According to r²SCAN, La4Ni5Cu2 (P2/m) has a phonon-limited resistivity at 300 K along the best direction of 40.10 μΩ cm.
At the r2SCANh level, Bi2Ti2O7 (bismuth pyrotitanate) (P31, trigonal) shows a calculated least direct gap of 3.75 eV, a calculated band gap with spin-orbit coupling of 3.60 eV, a density of 7.32 g/cm³ and an energy above competing phases of 24 meV/atom. Experiment gives Bi2Ti2O7 (Fd-3m) a band gap of 3.0 eV.
According to r²SCAN, a (111)-oriented BiKF4 surface (Pnma, orthorhombic) has an ionization energy of 7.29 eV.
According to r2SCAN+U, MgCuO2 (Cmme, orthorhombic) has a density of 5.27 g/cm³ and an energy above competing phases of 29 meV/atom.
According to derived from Boltzmann transport at a constant relaxation time (r2SCAN's bands fitted to HSE06's, with spin-orbit coupling), and from Boltzmann transport with scattering in proportion to the density of states (r2SCAN's bands fitted to HSE06's, with spin-orbit coupling), TlTe (thallium monotelluride) (R3m, rhombohedral) has a Seebeck coefficient without doping at 300 K on which both models agree of 0.0 μV/K.
According to Boltzmann equation in PET-OMat, on a structure that the potential relaxed and DFT didn't, TiNiLi2O4 (P2/c, monoclinic) (temperature: 300) has a mean lattice thermal conductivity at 300 K by the Boltzmann equation in a learned potential of 4.22 W/(m K), a lattice thermal conductivity in its best direction at 300 K by the Boltzmann equation in a learned potential of 5.00 W/(m K), a lattice thermal conductivity in its worst direction at 300 K by the Boltzmann equation in a learned potential of 3.42 W/(m K), a ratio of the best direction's lattice thermal conductivity to the worst's at 300 K by the Boltzmann equation in a learned potential of 1.46, a mean lattice thermal conductivity with one isotope of each element at 300 K by the Boltzmann equation in a learned potential of 4.24 W/(m K) and a mean width of the phonons, as a share of their frequency, at 300 K by the Boltzmann equation in a learned potential of 5.60 %.
According to r2SCAN+rVV10, downeyite (selenium(IV) oxide) has a formation energy of -0.75 eV per atom. In the lab, SeO2 (P42/mbc) shows a formation enthalpy of -225.4 kJ/mol (298 K).
At the r2SCAN+rVV10 level, AlHCl2 (Immm, orthorhombic) shows a calculated band gap of 4.76 eV.
According to r2SCAN+rVV10, Ta2ZrS6 (C2/m, monoclinic) has a bulk modulus of 46 GPa.
According to r²SCAN, a (111)-oriented Li2SiAs2 surface (Fdd2, orthorhombic) has a surface energy of 0.67 J/m².
At the Boltzmann equation in r2SCAN+U level, PdCuO2 (P42/mmc, tetragonal) (temperature: 300) shows a mean width of the phonons, as a share of their frequency, at 300 K by the Boltzmann equation in r2SCAN+U of 0.59 % and a share of the lattice thermal conductivity that is tunnelling between modes at 300 K by the Boltzmann equation in r2SCAN+U of 1.16 %.
At the r2SCAN+rVV10 level, a (011)-oriented In6Cu3TlSiTe13 surface (P1, triclinic) shows a surface energy of 0.42 J/m².